Within RPBE on rescaled r²SCAN geometries, the Mn_Cu-N_i pair in copper (Cu) (Fm-3m) (108-site supercell) (remark: not checked against measurements) is found to have a binding energy of the lowest-energy configuration found (positive = attractive) of 0.664 eV.
Within LDA on r²SCAN+rVV10 geometries, the (10-10)-oriented 180° domain wall in Ga₀.₉₃₅Sc₀.₀₆₅N with the wurtzite structure (the zigzag inversion boundary IDB*, one random arrangement of 216 sites) (remark: not checked against measurements) is found to have a wall energy of 312 mJ/m² and a mean domain-wall motion barrier (rigid planar wall, one step) of 535 mJ/m².
Within harmonic transition-state theory on rev-vdW-DF2, the Mo(CH₃)Cl* fragmentation step giving MoCl* + CH₃* on an Mo(110) slab (remark: this method missed its lab check on barriers) is found to have a lg(k_fwd/s⁻¹) at 200 °C of 4.1, a lg(k_fwd/s⁻¹) at 300 °C of 5.6, a lg(k_fwd/s⁻¹) at 400 °C of 6.6 and a log₁₀(k_−1/s⁻¹), reverse step, per site with θ = 1 for each reacting adsorbate, T = 300 °C of 6.3.
Within r²SCAN + Boltzmann transport with a constant mean free path, OsLuB₂ (Pnma) (r2SCAN structure, axes b < a < c) (remark: this method missed its lab check; the bands' parts of the mean Hall coefficient nearly cancel, so unequal scattering could change even its sign) is found to have an apparent carrier density 1/(e·abs(⟨RH⟩)) at 295 K of 3.37 ×10²² cm⁻³ and a Hall mobility μH at 295 K per nanometer of mean free path of 0.592 cm2/V·s.
Within B2GP-PLYP-D3(BJ)//ωB97X-D3(BJ), the gas-phase dissociative ionization e⁻ + GaH2(OMe) → GaH(OMe) + H⁺ + 2 e⁻ (remark: not checked against measurements) is found to have a thermodynamic threshold (T = 0 K) of 16.87 eV.
Within r²SCAN+rVV10, a C atom (in C6H18N3Sn; bonded to 3 H and N; one of 6 alike) of the adsorbed product of the step N-H* + Sn(NMe2)4 → N-Sn(NMe2)3* + HNMe2 on (0001) surface of β-Si₃N₄ with NH₂ and NH coverages of 6.0 and 6.0 nm⁻² (coverage 0.67 per nm²) (remark: the product may have lower forms) is found to have a length of the shortest carbon–hydrogen bond of 1.09 angstrom, a largest bond length d(C–H) of 1.10 angstrom, a r(C-N) of 1.45 angstrom and a vertical position with respect to the top non-H surface atom prior to adsorption of 3.2 angstrom.
Within r2SCAN, an O atom (neighbours Ga at 1.86 Å (which has 3 O), Zn at 1.95 Å (4 O), Zn at 1.99 Å (4 O), Zn at 2.20 Å (5 O); 2.77 Å from the defect) at an O vacancy (charge +1; the missing O was bonded to 1 Ga and 2 Zn; nearest metals Ga at 1.6 Å, Zn at 1.7 Å, Zn at 2.6 Å, Ga at 3.0 Å and Zn at 3.7 Å) in amorphous In-Ga-Zn oxide (In:Ga:Zn = 1:3:6) (remark: a learned potential made the glass; this form is never the stable one in HSE06) is found to have a s-projected atomic spin population (PAW sphere) of 0.004 electrons and a p component of the local spin magnetization in the PAW sphere of 0.068 electrons.
Within ωB97X-D3(BJ), gaseous AlF3(SMe2) (name: (dimethyl sulfide)trifluoroaluminium) is found to have an E_ZPE of 2.352 eV.
The etch reaction ZnF2(s) + HCOOH(g) → ZnF(HCOO)(g) + HF(g) of ZnF₂ (bulk) (P42/mnm) was studied in r²SCAN+rVV10, where its overall reaction energy per removed atom equals 2.68 eV.
Within LAK on r²SCAN geometries, a Zn atom (bonded to 4 O; 3.42 Å from the defect) at an O vacancy (charge 0; the missing O was bonded to 4 Zn; nearest metals Zn at 1.5 Å, Zn at 1.7 Å, Zn at 2.0 Å, Zn at 2.1 Å and Zn at 2.8 Å) in gallium zinc oxide (amorphous, 1 Ga per 5 Zn) (remark: such values missed their lab check; a learned potential made the glass) is found to have a QCC C_Q for Zn-67 of -22.9 MHz.
Within HSE06 on r²SCAN geometries, an O atom (bonded to 2 Ga and 2 Zn; 2.77 Å from the defect) at an O vacancy holding one H (charge -1; as H on metal; the missing O was bonded to 1 In and 2 Ga; nearest metals Ga at 1.8 Å, Ga at 2.0 Å, Ga at 2.8 Å, In at 3.0 Å and Zn at 3.3 Å) in amorphous In-Ga-Zn oxide (In:Ga:Zn = 1:3:2) (remark: such values missed their lab check; a learned potential made the glass; metals trap two of the electrons, and in HSE06 such forms are almost never as stable as charge +1; includes a lasting rearrangement of the glass) is found to have a ¹⁷O quadrupole coupling C_Q (eQV_zz/h) of 3.52 MHz.
The reaction Si-O + H2O → Si-OH + H-O of one molecule with one Si-O bond in Zn₂SiO₄ with an amorphous structure (at one 1.62 Å bond picked for a low transition state, with the attacked Si bonded to 4 O, and the leaving O to 1 Si and 2 Zn at angles of 95° and 142° to the bond) was studied in r²SCAN+rVV10 (remark: not checked against measurements; a learned potential made the glass; other bonds change too; the search is unsure in glasses with a metal; includes a lasting rearrangement of the glass), where its initial-state energy (molecule next to the bond) referenced to the free gas and the bare glass equals -0.89 eV.